DFT results

ZrCl3 (C2/m, No. 12) was studied in r2SCAN+rVV10, where its elongation of the Wulff shape equals 1.11, its Wulff shape flatness equals 3.23, its fraction of the Wulff shape covered by the predominant {hkl} family equals 53 %, its average surface energy γ_avg of the Wulff particle equals 0.21 J m-2, its formation energy of a 5-nanometer particle equals -2.058 eV per atom and its sphericity of the equilibrium crystal shape equals 0.74.
LiTi2Ta6Nb10C15S6 (P31m, No. 157) was studied in r2SCAN, where its elongation of the Wulff shape equals 1, its Wulff shape flatness equals 6.71, its fraction of the Wulff shape covered by the predominant {hkl} family equals 78 %, its average surface energy γ_avg of the Wulff particle equals 0.62 J m-2, its formation energy of a 5-nanometer particle equals -0.753 eV per atom and its sphericity of the equilibrium crystal shape equals 0.53.
Within r2SCAN+rVV10, In3Se (R-3m, No. 166) is found to have an elongation of the Wulff shape of 1, a Wulff shape flatness of 1.06, an average surface energy γ_avg of the Wulff particle of 0.45 J m-2, a formation energy of a 5-nanometer particle of -0.183 eV per atom and a sphericity of the equilibrium crystal shape of 0.94.
Within r2SCAN+D4, Ge3I4Br2 (C2/m, No. 12) is found to have an elongation of the Wulff shape of 1.01, a Wulff shape flatness of 1.82, a fraction of the Wulff shape covered by the predominant {hkl} family of 39 % and a formation energy of a 5-nanometer particle of -0.345 eV per atom.
4Hc-TaSe2 (P63mc) was studied in r2SCAN+rVV10, where its elongation of the Wulff shape equals 1, its Wulff shape flatness equals 4.33, its fraction of the Wulff shape covered by the predominant {hkl} family equals 54 %, its average surface energy γ_avg of the Wulff particle equals 0.40 J m-2 and its formation energy of a 5-nanometer particle equals -0.836 eV per atom.
MAX-phase Zr2GaC was studied in r2SCAN, where its elongation of the Wulff shape equals 1.19, its Wulff shape flatness equals 1, its fraction of the Wulff shape covered by the predominant {hkl} family equals 41 %, its average surface energy γ_avg of the Wulff particle equals 1.89 J m-2, its formation energy of a 5-nanometer particle equals -0.576 eV per atom and its sphericity of the equilibrium crystal shape equals 0.94.
Within r2SCAN+D4, SbTe5 (P-3m1) is found to have an elongation of the Wulff shape of 1 and a fraction of the Wulff shape covered by the predominant {hkl} family of 51 %.
ZrCl4 (P2/c) was studied in r2SCAN+rVV10, where its elongation of the Wulff shape equals 2.61, its Wulff shape flatness equals 1.06, its fraction of the Wulff shape covered by the predominant {hkl} family equals 30 %, its average surface energy γ_avg of the Wulff particle equals 0.13 J m-2, its formation energy of a 5-nanometer particle equals -2.128 eV per atom and its sphericity of the equilibrium crystal shape equals 0.83.
Sc3BiAs (P4/nmm) was studied in r2SCAN, where its elongation of the Wulff shape equals 1.26, its Wulff shape flatness equals 1, its average surface energy γ_avg of the Wulff particle equals 0.76 J m-2 and its formation energy of a 5-nanometer particle equals -0.846 eV per atom.
Within r2SCAN, AcZr2N3 (P6_3mc, No. 186) is found to have an elongation of the Wulff shape of 1, a Wulff shape flatness of 1.01, a fraction of the Wulff shape covered by the predominant {hkl} family of 43 %, an average surface energy γ_avg of the Wulff particle of 1.38 J m-2, a formation energy of a 5-nanometer particle of -1.454 eV per atom and a sphericity of the equilibrium crystal shape of 0.94.
In4Sb3Te (P3m1, No. 156) was studied in r2SCAN+rVV10, where its elongation of the Wulff shape equals 1 and its formation energy of a 5-nanometer particle equals -0.100 eV per atom.
La8Ni4Br7 (C2/m, No. 12) was studied in r2SCAN, where its elongation of the Wulff shape equals 1.76, its Wulff shape flatness equals 1.34, its fraction of the Wulff shape covered by the predominant {hkl} family equals 37 %, its average surface energy γ_avg of the Wulff particle equals 0.39 J m-2, its formation energy of a 5-nanometer particle equals -1.236 eV per atom and its sphericity of the equilibrium crystal shape equals 0.83.
Within r2SCAN+rVV10, YF3 (P-3c1) is found to have an elongation of the Wulff shape of 1, a Wulff shape flatness of 1.05, a fraction of the Wulff shape covered by the predominant {hkl} family of 41 %, an average surface energy γ_avg of the Wulff particle of 0.89 J m-2, a formation energy of a 5-nanometer particle of -4.439 eV per atom and a sphericity of the equilibrium crystal shape of 0.92.
NiC4N6 (P4_2/mnm, No. 136) was studied in r2SCAN, where its elongation of the Wulff shape equals 4.04, its Wulff shape flatness equals 1, its fraction of the Wulff shape covered by the predominant {hkl} family equals 57 %, its average surface energy γ_avg of the Wulff particle equals 0.21 J m-2, its formation energy of a 5-nanometer particle equals 0.345 eV per atom and its sphericity of the equilibrium crystal shape equals 0.75.
Within r2SCAN, K2Cr3S6 (C2/m, No. 12) is found to have an elongation of the Wulff shape of 1.01, a Wulff shape flatness of 1.05, a fraction of the Wulff shape covered by the predominant {hkl} family of 32 %, an average surface energy γ_avg of the Wulff particle of 0.40 J m-2, a formation energy of a 5-nanometer particle of -1.090 eV per atom and a sphericity of the equilibrium crystal shape of 0.92.
L10 FePt (P4/mmm, No. 123) was studied in r2SCAN, where its elongation of the Wulff shape equals 1.02, its Wulff shape flatness equals 1, its average surface energy γ_avg of the Wulff particle equals 1.96 J m-2, its formation energy of a 5-nanometer particle equals -0.118 eV per atom and its sphericity of the equilibrium crystal shape equals 0.92.
Li8Ti12B32F (R3m) was studied in r2SCAN, where its elongation of the Wulff shape equals 1, its Wulff shape flatness equals 10.41, its fraction of the Wulff shape covered by the predominant {hkl} family equals 82 %, its average surface energy γ_avg of the Wulff particle equals 0.70 J m-2 and its sphericity of the equilibrium crystal shape equals 0.44.
K2(HCO3)F·H2O (P2_1/m, No. 11) was studied in r2SCAN+rVV10, where its elongation of the Wulff shape equals 1.03, its Wulff shape flatness equals 1.41, its fraction of the Wulff shape covered by the predominant {hkl} family equals 41 %, its average surface energy γ_avg of the Wulff particle equals 0.33 J m-2, its formation energy of a 5-nanometer particle equals -1.711 eV per atom and its sphericity of the equilibrium crystal shape equals 0.89.
K3Ba2La3Pt4Zn4C12 (P3m1) was studied in r2SCAN+rVV10, where its elongation of the Wulff shape equals 1, its Wulff shape flatness equals 6.64, its fraction of the Wulff shape covered by the predominant {hkl} family equals 77 %, its average surface energy γ_avg of the Wulff particle equals 0.45 J m-2, its formation energy of a 5-nanometer particle equals -0.281 eV per atom and its sphericity of the equilibrium crystal shape equals 0.54.
Within r2SCAN, WRu3 (P-6m2) is found to have an elongation of the Wulff shape of 1, a Wulff shape flatness of 1.12, a fraction of the Wulff shape covered by the predominant {hkl} family of 33 %, an average surface energy γ_avg of the Wulff particle of 2.88 J m-2, a formation energy of a 5-nanometer particle of 0.405 eV per atom and a sphericity of the equilibrium crystal shape of 0.94.
Within r2SCAN, CsC6 (P6_3/mmc, No. 194) is found to have an elongation of the Wulff shape of 1, a Wulff shape flatness of 7.2, a fraction of the Wulff shape covered by the predominant {hkl} family of 80 %, an average surface energy γ_avg of the Wulff particle of 0.61 J m-2, a formation energy of a 5-nanometer particle of 0.046 eV per atom and a sphericity of the equilibrium crystal shape of 0.52.
Hf3AlN (Cmcm, No. 63) was studied in r2SCAN, where its elongation of the Wulff shape equals 1.02, its Wulff shape flatness equals 1.04, its fraction of the Wulff shape covered by the predominant {hkl} family equals 34 %, its average surface energy γ_avg of the Wulff particle equals 2.14 J m-2, its formation energy of a 5-nanometer particle equals -0.770 eV per atom and its sphericity of the equilibrium crystal shape equals 0.95.
Within r2SCAN+rVV10, Sc2SnO2 (I4/mmm, No. 139) is found to have an elongation of the Wulff shape of 1.11, a Wulff shape flatness of 1, a fraction of the Wulff shape covered by the predominant {hkl} family of 51 %, an average surface energy γ_avg of the Wulff particle of 0.97 J m-2, a formation energy of a 5-nanometer particle of -2.589 eV per atom and a sphericity of the equilibrium crystal shape of 0.90.
Within r2SCAN, BiTi8O7 (Cmmm, No. 65) is found to have an elongation of the Wulff shape of 1.27, a Wulff shape flatness of 1.28, a fraction of the Wulff shape covered by the predominant {hkl} family of 39 %, an average surface energy γ_avg of the Wulff particle of 1.15 J m-2 and a formation energy of a 5-nanometer particle of -2.331 eV per atom.
Bi5Nb2O12 (C2/m, No. 12) was studied in r2SCAN, where its elongation of the Wulff shape equals 1.06, its Wulff shape flatness equals 1.99 and its sphericity of the equilibrium crystal shape equals 0.83.
Rb2Ba4Mn5TeO18 (R-3m, No. 166) was studied in r2SCAN+U, where its elongation of the Wulff shape equals 1.77, its Wulff shape flatness equals 1, its fraction of the Wulff shape covered by the predominant {hkl} family equals 76 %, its average surface energy γ_avg of the Wulff particle equals 0.70 J m-2, its formation energy of a 5-nanometer particle equals -2.145 eV per atom and its sphericity of the equilibrium crystal shape equals 0.85.
Within r2SCAN+rVV10, rutile MgF2 (P4_2/mnm, No. 136) is found to have an elongation of the Wulff shape of 1.07, a Wulff shape flatness of 1, a fraction of the Wulff shape covered by the predominant {hkl} family of 44 %, an average surface energy γ_avg of the Wulff particle of 0.98 J m-2, a formation energy of a 5-nanometer particle of -3.787 eV per atom and a sphericity of the equilibrium crystal shape of 0.93.
ZrTi3N4 (Cmmm) was studied in r2SCAN, where its elongation of the Wulff shape equals 1.03, its Wulff shape flatness equals 1, its average surface energy γ_avg of the Wulff particle equals 1.46 J m-2, its formation energy of a 5-nanometer particle equals -1.754 eV per atom and its sphericity of the equilibrium crystal shape equals 0.81.
Measurements on C (P63/mmc) find a mean surface energy of 0.11 J/m² (graphite, powder). Within r2SCAN+D4, graphite (C) (P63/mmc) is found to have an elongation of the Wulff shape of 1, a Wulff shape flatness of 26.85, a fraction of the Wulff shape covered by the predominant {hkl} family of 91 %, an average surface energy γ_avg of the Wulff particle of 0.50 J m-2 and a sphericity of the equilibrium crystal shape of 0.25.
Within rev-vdW-DF2, SbTe (P-3m1, No. 164) is found to have an elongation of the Wulff shape of 1, a Wulff shape flatness of 2.19, a fraction of the Wulff shape covered by the predominant {hkl} family of 46 %, an average surface energy γ_avg of the Wulff particle of 0.32 J m-2, a formation energy of a 5-nanometer particle of -0.001 eV per atom and a sphericity of the equilibrium crystal shape of 0.82.
Within r2SCAN, MnB4 (Pnnm, No. 58) is found to have an elongation of the Wulff shape of 1.35, a Wulff shape flatness of 1.22, a fraction of the Wulff shape covered by the predominant {hkl} family of 49 %, an average surface energy γ_avg of the Wulff particle of 2.54 J m-2, a formation energy of a 5-nanometer particle of -0.083 eV per atom and a sphericity of the equilibrium crystal shape of 0.90.
GeNb6O16 (P-1, No. 2) was studied in r2SCAN, where its elongation of the Wulff shape equals 1.02, its Wulff shape flatness equals 2.09, its fraction of the Wulff shape covered by the predominant {hkl} family equals 50 %, its average surface energy γ_avg of the Wulff particle equals 0.58 J m-2, its formation energy of a 5-nanometer particle equals -2.681 eV per atom and its sphericity of the equilibrium crystal shape equals 0.81.